Simulation summary

Task: estimate the r²SCAN+SOC result for zinc at the gold position in BaAuGe (barium gold germanide) (space group P6_3/mmc) (1 in 8).
Answer: density of states within about 0.4 eV of the Fermi level 0.670 states/eV per atom

Q: What does rev-vdW-DF2 give for the (001) surface of Hf2Ta2C3 (hafnium tantalum carbide) (space group C2/m) (10.6 Å film)?
A: The density of states within about 0.2 eV of the Fermi level is 0.516 states/eV per atom.

Q: What does WC give for the (100) surface of Co2PtNi intermetallic (space group I4/mmm) (3.6 Å film) (remark: doubtful: it includes the strain energy of another functional's geometry)?
A: The surface energy is 2.77 J/m2.

Task: estimate the MACE-MPA-0 (machine-learned potential) result for the (010) surface of La3RuSn (space group P21/m) (7.2 Å film).
Answer: surface energy 0.86 J/m2

Task: estimate the r²SCAN+D3(BJ) result for selenium at the silicon position in CdI2-type silicon disulfide (space group P-3m1) (1 in 9).
Answer: substitution energy 3.00 eV

Task: estimate the DFT (PBEsol) result for the (11-20) surface of PtAg2Cu3 (space group R3m) (4.1 Å film).
Answer: density of states within about 0.2 eV of the Fermi level 0.565 states/eV per atom

Task: estimate the HISS result for Rb substituting for Ba in Ba2PbB6O12 (space group R-3) (1 in 4).
Answer: theoretical widest gap near the Fermi level 3.899 eV, theoretical gap between filled and empty levels 1.453 eV, net spin moment of the cell 1 μB and largest spin moment on one atom 0.264 μB

Task: estimate the PBEsol+SOC result for arsenic at the magnesium position in B1 magnesia (1 in 27) (remark: doubtful).
Answer: net spin moment of the cell 0.395 μB, largest spin moment on one atom 0.131 μB and largest orbital moment on one atom, in size 0.187 μB

Task: estimate the r2SCAN meta-GGA result for In2PSb (space group Amm2).
Answer: formation energy -0.01 eV/atom

Q: What does r²SCANh give for silicon dioxide (SiO2) (space group P1)?
A: The theoretical widest gap near the Fermi level is 7.392 eV and the theoretical gap between filled and empty levels is 7.392 eV.
Experimentally, SiO2 (quartz, P3121) has a band gap of 9.0 eV (approximate).

Q: What does HSE06 hybrid DFT give for the (010) surface of Sc5HfN6 (scandium hafnium nitride) (space group C2/m) (4.7 Å film) (remark: doubtful: it includes the strain energy of another functional's geometry)?
A: The surface energy is 3.16 J/m2.

Q: What does DFT (PBEsol) give for nitrogen at the oxygen position (next to 3 Ca and 3 Cd) in Ca2CdO3 (calcium cadmium oxide) (space group P-3m1) (1 in 12)?
A: The reflectance at 589 nm is 12.06 %, the refractive index at 589 nm is 2.046, the extinction coefficient at 589 nm is 0.168, the refractive index at 193 nm is 2.121 and the extinction coefficient at 193 nm is 0.959.

Q: What does DFT (PBEsol) give for strontium orthosilicate (Sr2SiO4) (space group Fddd)?
A: The bulk modulus is 91 GPa.

Q: What does r2SCAN meta-GGA give for Sn substituting for In in Hf6In2S (space group Fm-3m) (1 in 8)?
A: The lattice constant a is 9.176 Å, the mean distance from the doped site to its 12 nearest neighbours is 3.226 Å and the change in volume per atom is -0.110 %.

Task: estimate the vdW-DF-C09 result for germanium at the arsenic position (6-fold site) in As2BaO6 (space group C2/c) (1 in 8) (remark: doubtful).
Answer: net spin moment of the cell 0.332 μB and largest spin moment on one atom 0.042 μB

Q: What does DFT (PBEsol) give for the (100) surface of Co3Ni intermetallic (space group I4/mmm) (5.2 Å film)?
A: The density of states within about 0.2 eV of the Fermi level is 1.448 states/eV per atom, the spin polarisation near the Fermi level is -78.68 % and the largest spin moment on one atom is 1.871 μB.

Q: What does TM give for Rb substituting for Ba in BaPdAlSi2 (space group I-4m2) (1 in 5)?
A: The density of states within about 0.4 eV of the Fermi level is 0.301 states/eV per atom.

Q: What does HSE06 hybrid DFT give for the (001) surface of RbAgS3 (rubidium silver sulfide) (space group C2/c) (7.0 Å film)?
A: The mean distance to the nearest neighbour is 2.379 Å, the distance between the film's outermost nuclei is 5.834 Å and the shortest distance between two atoms is 2.068 Å.

Task: estimate the r2SCAN meta-GGA result for CaZn4Ge3 (calcium zinc germanide) (space group P4/mmm).
Answer: density of states within about 0.4 eV of the Fermi level 0.169 states/eV per atom

Task: estimate the DFT (PBEsol) result for Hf6GaP2 (hafnium gallium phosphide) (space group P-62m).
Answer: formation energy -0.82 eV/atom

Q: What does HSE03 give for the (110) surface of MgFe4Rh5 intermetallic (space group P4/mmm) (6.3 Å film)?
A: The net magnetic moment is 1.85 μB/atom.

Task: estimate the DFT (PBEsol) result for a neutral strontium monovacancy in Sr2CaMoN4 (strontium calcium molybdenum nitride) (space group Pmn2_1) (32-atom cell).
Answer: net spin moment of the cell 2 μB and largest spin moment on one atom 0.242 μB

Task: estimate the r2SCAN meta-GGA result for a neutral gallium monovacancy (site 1 of 3) in AsGa7P6 (space group R3) (28-atom cell).
Answer: mean outward shift of the defect site's first shell of neighbours -0.038 Å and largest shift of a host atom 0.054 Å

Q: What does mBEEF give for a neutral rhodium-on-germanium antisite in Mn2Rh3Ge (manganese rhodium germanide) (space group P-3m1) (36-atom cell)?
A: The density of states within about 0.4 eV of the Fermi level is 0.505 states/eV per atom, the spin polarisation near the Fermi level is 46.79 %, the net spin moment of the cell is 55.14 μB and the largest spin moment on one atom is 3.915 μB.